Simulation summary

Compound & Symmetry & System & Method & Remark & Result \\
\hline
C2H4/Mo(111) adsorption system & - & - & rev-vdW-DF2 & this method missed its lab check & adsorption energy (negative if bound) -1.56 eV; formation energy (against CH4(g) and H2(g)) 0.80 eV \\
gas-phase reaction MoCl5 + SiH(OSiH3)3 → Mo(Si(OSiH3)3)Cl4 + HCl & - & second reactant: a molecular model of a hydride; surface modeled: silica & ωB97M-V//ωB97X-D3(BJ) & another of the model's groups binds in the highest saddle, which may lie too low & Eckart tunneling factor at the highest transition state (100 °C) 1.1; Eckart tunneling factor at the highest transition state (200 °C) 1.1; Eckart tunneling factor at the highest transition state (300 °C) 1; Eckart tunneling factor at the highest transition state (400 °C) 1 \\
C & Fd-3m & interstitial C, charge +1, spin 1/2, about D2 symmetry, nucleus: C with 4 C at 1.51 to 1.55 Å, 2.19 Å from the atom with the most spin, mean of 4 alike & PBEsol on HSE06 geometries & - & isotropic ¹³C hyperfine coupling a 9.95 MHz; axial ¹³C hyperfine coupling b (A∥ = a + 2b) 1.05 MHz; net spin on the atom (in its Voronoi cell) 0.005 electrons \\
C6H6 adsorbed on the (110) facet of Mo5Si3 with Si as the terminating layer & - & - & optB88-vdW//rev-vdW-DF2 & the same calculation in rev-vdW-DF2 missed its lab check & adsorption energy (negative if bound) -0.42 eV; formation energy (against CH4(g) and H2(g)) 5.86 eV \\
gaseous OsMe & - & name: methylosmium & B2GP-PLYP-D3(BJ)//ωB97X-D3(BJ) & not checked against measurements; spin-contaminated & vertical electron affinity 0.95 eV \\
amorphous Al2O3 film on amorphous InGaZn4O7 & - & O atom (bonded to 1 H at 0.98 Å and 2 Zn at 1.93 to 1.97 Å; bonded to the added H; 1.2 Å into the amorphous InGaZn4O7 from the interface) at Si on Zn's site with added H (charge +1; 2.6 Å into the amorphous InGaZn4O7 from the interface) in a stack & HSE06 ΔSCF & atoms' shifts narrowly missed their lab check; one small model of the interface; includes a wider rearrangement of the stack & core-level O 1s binding-energy shift (relative to the mean line inside the amorphous InGaZn4O7 without the defect) 1.28 eV \\
ordered Hf0.5Zr0.5O2 & Pc, monoclinic & Mg(Hf) defect, chemically ordered alloy, most stable configuration at every charge state & DD-r2SCAN & not checked against measurements & relaxation volume (charge -2, Fermi level at the valence band top) 2.4 Å³; relaxation volume (charge -2, Fermi level at the conduction band bottom) -1.9 Å³; slope of the formation energy with tensile biaxial strain in the (001) plane (charge -2, Fermi level at the valence band top) -16 meV/%; slope of the formation energy with tensile strain under uniaxial stress along [100] (charge -2, Fermi level at the valence band top) 37 meV/% \\
SiI3OC(CH3)(CHC(CH3)(O))_ad → acac_ad + SiI3_ad on NiSi2(111) (Si termination) & - & acac: acetylacetonate & harmonic transition-state theory on RPBE//rev-vdW-DF2 & a lower, chelated state may have been missed; only an estimate, as no saddle converged & log10 of the forward rate constant in s⁻¹ (200 °C) 3.6; log10 of the forward rate constant in s⁻¹ (300 °C) 5.4; log10 of the forward rate constant in s⁻¹ (400 °C) 6.7 \\
N/Cu(111) (fcc) with one N adatom per cell & - & lateral cell area of 89 Å² & r²SCAN & - & mean Cu-N bond length between added atoms and the substrate 1.82 Å \\
O-precovered Ru(0001) (0.25 ML, hcp sites, 2×2) & - & surface Ru atom (bonded to H and 9 Ru; 1.2 Å below the adsorbate-free surface's top heavy atom) beside intact adsorbed trimethyl(pyrrolidino)silane, adsorbed at an areal density of 0.99/nm² & r2SCAN ΔSCF on r2SCAN+rVV10 geometries & its lab check passed, but had no case like this & core-level Ru 3d5/2 binding energy (from the Fermi level, calibrated to one measured line) 279.56 eV; core-level Ru 3d5/2 binding-energy shift (relative to the substrate's own line) -0.44 eV; initial-state part of the Ru 3d5/2 shift (relative to the substrate's own line) -0.41 eV; final-state (screening) part of the Ru 3d5/2 shift (relative to the substrate's own line) -0.03 eV \\
polar orthorhombic Hf0.5Zr0.5O2 containing Sn on 6.25% of cation sites and uncompensated V_O on 3.12% of O sites & - & fully relaxed, one Hf15Zr15Sn2O62 SQS, uniform switching through the tetragonal P4_2/nmc structure & HSE06 on r2SCAN+rVV10 geometries & not checked against measurements; the tetragonal structure is distorted & switching barrier 59.9 meV per formula unit \\
the gas-phase abstraction Pt(CH3)2(cod) + CH3 → Pt(CH2)(CH3)(cod) + CH4 & - & cod: 1,5-cyclooctadiene & ωB97M-V//ωB97X-D3(BJ) & - & Eckart tunneling factor at the highest transition state (100 °C) 8.2; Eckart tunneling factor at the highest transition state (200 °C) 3.4; Eckart tunneling factor at the highest transition state (300 °C) 2.3; Eckart tunneling factor at the highest transition state (400 °C) 1.8 \\
a-HfO2 & - & reaction Hf-O + CH3OH → Hf-OCH3 + H-O of one molecule with one Hf-O bond, breaking one 1.92 Å bond, chosen for its low saddle-point energy, between an attacked Hf with 7 O ligands and a leaving O linking 2 Hf at an angle of 113° & rev-vdW-DF2 on r2SCAN+rVV10 geometries & the same calculation in r2SCAN+rVV10 missed its lab check on reaction energies; a learned potential made the glass; other bonds change too; the search is unsure in glasses with a metal; the molecule falls apart with no barrier; the attacked bond doesn't fully break & reaction energy (from the free gas and the empty glass, negative if favourable) 0.04 eV \\
bare Ge(100), with buckled dimers (p(2×2)) & - & reaction GeCl4 → GeCl3* + Cl*, 1.28 nm² cell & optB88-vdW//r2SCAN+rVV10 & not checked against measurements & reaction energy (from the separated reactants to the adsorbed products) -2.46 eV \\
dissociation of adsorbed SiCl3CH3 into adsorbed SiCl2CH3 and an adsorbed Cl atom on Ni-terminated δ-Ni2Si(100) (axes b < a < c) & - & - & rev-vdW-DF2 & this method missed its lab check & activation barrier from the adsorbed reactant 0.53 eV; energy of the transition state relative to the gas-phase reactant -0.52 eV \\
the gas-phase reaction Rh(iPr-amd)(CO)2 → Rh(CO)2 + iPr-amd & - & iPr-amd: N,N'-diisopropylacetamidinato & PBE0-D3(BJ) & not checked against measurements & bond dissociation enthalpy at 298 K 378.2 kJ/mol; reaction entropy at 298 K and 1 bar 212 J/(mol K) \\
3R-moly disulfide & R3m, rhombohedral & Ti(Mo) defect, using elemental reference phases for the atomic chemical potentials & HSE & a hybrid suits this metal reservoir poorly; not checked against measurements & formation energy with Fermi level in mid gap -1.05 eV; most stable charge with Fermi level in mid gap -2 e; formation energy with Fermi level at valence band top (charge -1) -0.31 eV; formation energy with Fermi level at valence band top (charge -2) 0.28 eV \\
Cl substituting for Co at the coincidence interface of Si-terminated CoSi2(111) with Ru(0001) & - & most stable site, one solute atom per 0.86 nm², matched at 7:13 surface cells, rotated by 5.2°, Ru strained by 2% and 2% & r²SCAN & an idealized interface, with no sites tried inside the Ru & shortest Cl-Si distance from the solute 2.44 Å; shortest Cl-Ru distance from the solute 3.35 Å; Bader charge of the Cl solute -0.80 e; Voronoi volume of the Cl solute 17.7 Å³ \\
gaseous ReF5 & - & name: rhenium pentafluoride & ωB97X-D3(BJ) & - & shortest Re-F distance (center to ligand) 1.812 Å; longest Re-F distance (center to ligand) 1.896 Å; smallest F-Re-F angle 90 degrees; largest F-Re-F angle 180 degrees \\
3C-SiC & F-43m & Mn on C's site, charge +2, 3 unpaired electrons, Mn relaxed off the site, like an interstitial beside a vacancy, no free-carrier scattering, 1e20 defects/cm³ & r2SCAN + T-matrix and Boltzmann transport & this method missed its lab check on dopants that give free carriers; the defect's scattering is probably a little low; leaves out scattering by the defect's spin or reorientation; may not be converged in the phonon mesh & lattice thermal conductivity at 200 K 244 W/(m K); lattice thermal conductivity at 400 K 143 W/(m K); lattice thermal conductivity at 600 K 106 W/(m K) \\
reaction of F⁻(aq) with the silicon nitride model cage Si4(NH)6 that breaks the Si–N bond of SiF-NH at one corner (remaining corners terminated with H) & - & associative attack at 1 molar etchant, with 3 more water molecules included explicitly & ωB97M-V/SMD//B3LYP-D4 & this method missed its lab check; the change with temperature is unreliable; ωB97M-V's Si-N barriers are far below those from measured etch rates & Gibbs energy barrier at 80 °C (largest rise from the reactants or any minimum reached first) 71.3 kJ/mol; log10 of the Eyring rate per bond in s⁻¹ (80 °C, 1 mol/L of etchant) 2.3 \\
quartz (silicon(IV) oxide) & P3221, trigonal & Si(i) defect, charge +3, spin 1/2, about C1 symmetry, nucleus: O with 2 Si at 1.62 to 1.65 Å, 2.53 Å from the atom with the most spin & r2SCAN on HSE06 geometries & this charge is never the stable one; in a test radical the isotropic part was over 25% off the all-electron value & isotropic ¹⁷O hyperfine coupling a -110 MHz; axial ¹⁷O hyperfine coupling b (A∥ = a + 2b) -13.3 MHz \\
reaction in water in which peracetic acid oxidizes the Si–Si bond of SiH2F–SiH3 (a molecular model of silicon) & - & 3 extra explicit H2O, [etchant] = 1 M, multistep oxidation pathway & ωB97M-V/C-PCM//B3LYP-D4 & this method missed its lab check & Gibbs energy barrier at 25 °C (largest rise from the reactants or any minimum reached first) 87.0 kJ/mol; log10 of the Eyring rate per bond in s⁻¹ (25 °C, 1 mol/L of etchant) -2.5 \\
ZnO & P63mc & wurtzite structure, in tension along [2-1-10], other stresses relaxed & r²SCAN & - & true tensile stress (at 15% tensile strain) 14.9 GPa; true tensile stress (at 17.5% tensile strain) 15.9 GPa; true tensile stress (at 18.8% tensile strain) 15.7 GPa; true tensile stress (at 20% tensile strain) 14.7 GPa \\